Computed values

Formula; Symmetry; Case; Method; Result
BaCaPt3O8; R3m; -; LDA; incompressibility 129 GPa
ZrTi3VN5; I4mm; -; r2SCAN; net magnetization 0.17 μ_B/atom
KI; Immm; Te substituting for I, under -2.25% of biaxial strain in the (110) plane, 12.5% Te; PBEsol; "total spin moment per cell 1 μB; highest spin moment of any atom 0.410 μB"
scheelite thorium germanate (001) surface; -; 8.6 Å film; HSE06; E_vac − E_CBM 2.29 eV
ScGa2AlO6; R3; neutral Ga vacancy (site 1 of 2), 40-atom cell; revPBE; "total spin moment per cell 3 μB; highest spin moment of any atom 0.418 μB"
WSTe; R3m; sheet, 1 layer; MACE-MPA-0+D3(BJ) (machine-learned potential); formation energy -0.32 eV atom⁻¹
TaNbN2; P-6; -; vdW-DF-cx; near-Fermi-level density of states (DOS, window half-width ≈ 0.4 eV) 0.131 states/eV per atom
Co2NiAg; P3m1; -; PBEsol; "near-Fermi-level density of states (DOS, window half-width ≈ 0.4 eV) 1.085 states/eV per atom; spin polarisation of the electronic states near the Fermi level -66.17 %; highest spin moment of any atom 1.674 μB"